Q: What does r2SCAN+rVV10 with HSE06 band edges give for a Nd atom occupying a Na lattice site in NaKTe (No. 62) (in the growth environment that most promotes this defect) (remark: further charges may be stable)?
A: The formation energy at the VBM for charge state +2 is -2.76 eV, the formation energy at the VBM for charge state +1 is -0.68 eV and the formation energy at the VBM for charge state 0 is 2.10 eV.

Q: What does r2SCAN with HSE06 band edges give for a Mg atom occupying an Al lattice site in AlLi3N2 (No. 206) (in the growth environment that most promotes this defect) (remark: further charges may be stable)?
A: The formation energy at the VBM for charge state 0 is 1.41 eV and the formation energy at the VBM for charge state -1 is 2.38 eV.